Calculated properties

Task: estimate the r2SCAN+rVV10 result for the (0 1 2) surface plane of zinc azide (P21/c).
Answer: surface energy per unit area 0.27 J/m2

Task: estimate the r2SCAN result for the (100) surface of Mg3HfRh4 (P4/mmm).
Answer: surface energy per unit area 1.87 J/m2

Task: estimate the r2SCAN result for Gd5Ru2O12 (C2/m).
Answer: ρ 7.59 g/cc, E_hull (compound itself excluded from the hull) -27 meV atom⁻¹ and cohesive energy per atom 6.44 eV/atom

Task: estimate the r2SCAN+D4 result for the (0 0 1) surface plane of BiSb7Te12 (C2/m).
Answer: surface energy per unit area 0.13 J/m2

Q: What does r2SCAN, harmonic give for ThAg2 (P6/mmm)?
A: The lowest zone-center optical phonon frequency from r2SCAN (imaginary modes shown as negative) is 81 cm-1, the frequency of the top phonon branch at Γ at the r2SCAN level, ignoring LO-TO splitting is 154 cm-1, the r2SCAN minimum phonon frequency ω_min over cell-doubling modes (< 0 if imaginary) is 24 cm-1, the r2SCAN most negative phonon frequency (0 if no imaginary modes) is 0 cm-1, the maximum phonon frequency (r2SCAN) is 162 cm-1 and the mode-averaged phonon frequency ω_avg from the r2SCAN meta-GGA is 94 cm-1.

Task: estimate the r2SCAN result for Nb4O5 (Cmmm).
Answer: ρ 6.76 g/cc, E_hull (compound itself excluded from the hull) 32 meV atom⁻¹, cohesive energy per atom 6.83 eV/atom and density of states at the Fermi level 0.24 per eV per atom

Q: What does r2SCAN give for the (0001) surface plane of Hf3Al4C6 (R-3m)?
A: The surface energy per unit area is 1.19 J/m2.

Q: What does r2SCAN give for Ce3Cu4Si4 (Immm) (remark: the magnetic order is undecided)?
A: The max. atomic moment is 0.86 μ_B, the magnetisation μ0M is 0.00 T, the magnitude of the spin polarisation P at the Fermi energy is 0.00 % and the ferromagnetic stabilization energy relative to the lowest competing magnetic order is -3 meV per magnetic atom.